At the LDA level, rock-salt KI (-0.5% uniaxial strain along [110]) shows a calculated band gap of 3.69 eV. As measured, unstrained KI (Fm-3m) has a band gap of 6.3 eV.